Computed values

Crystal & Symmetry & Case & Theory & Result \\
\hline
Ga7 In1 Se5 Te3 & P3m1 & +1.5% (0001) biaxial strain & HSE06+D3 & computed minimum direct band gap 0.893 eV; energy relative to the unstrained structure 3.499 meV/atom; mean in-plane stress σ$_{∥}$ (positive = tensile) 1.379 GPa \\
Ga2O3 & Pbcn & - & r2SCAN & relative total energy (C2/m phase taken as zero) 69.27 meV/atom \\
Po1 Se2 & R-3m & - & r2SCAN+rVV10 & formation energy from the elements -0.13 eV per atom \\
Hf1 O4 Sn2 & P4$_{2}$/mbc & - & B3LYP & atomic volume 18.1 Å^3/atom \\
Al2 Ge1 S1 & I-42d & under an applied pressure of 2 GPa & PBEsol & photon energy at which the absorption coefficient reaches 10 μm⁻¹ 2.022 eV; R(589 nm) 40.02 %; n(589 nm) 4.356; extinction coefficient at 589 nm 0.599; n(193 nm) 1.539; extinction coefficient at 193 nm 2.245 \\
HfNb2Pd15Si3 & Cmmm & - & r2SCAN+SOC & near-Fermi-level density of states (DOS, window half-width ≈ 0.4 eV) 0.590 states/eV per atom \\
Pb4 S2 Se1 Te1 & I-42m & - & HSE06 & computed VBM–CBM gap 0.70 eV \\
Co7 Ir1 & Fm-3m & - & PBEsol & atomic volume 11.0 Å^3/atom \\
Al1 Ca2 O6 Rh1 & C2/m & - & PBEsol+DMFT & maximum PM-phase persistent d-shell moment 0.952 μB; largest unscreened (instantaneous) d-shell local moment 1.674 μB; QP mass enhancement 1.864 \\
PdPt3In4 & Im-3m & -0.75% uniaxial strain along [110] & CHGNet 0.3.0 (machine-learned potential) & atomic volume 18.2 Å^3/atom \\
Cl2 K1 Tl1 & R-3m & - & SevenNet-0 (machine-learned potential) & elastic stiffness coefficient c$_{44}$ 9.54 GPa; Poisson's ratio (Voigt–Reuss–Hill average) 0.324; v$_{L}$ (polycrystal) 2.615 km s⁻¹; polycrystalline transverse sound velocity 1.335 km s⁻¹; Debye temperature from elastic constants 138.0 K \\
Si5 Sn1 & C222 & - & mBEEF & effective mass of electrons 0.31 m₀ \\
Fe4 Hf3 Nb1 & P4/mmm & - & WC & atomic volume 14.8 Å^3/atom \\
Zr2PdAu3 & P4mm & - & HSE06 & near-Fermi-level density of states (DOS, window half-width ≈ 0.2 eV) 0.247 states/eV per atom \\
In3 N2 Sn2 Ti1 & P3m1 & - & r2SCAN+SOC & atomic volume 19.7 Å^3/atom \\
C2 N4 O4 S3 & C2/c & - & rVV10 & hole effective mass (harmonic mean over directions) 3.845 m₀ \\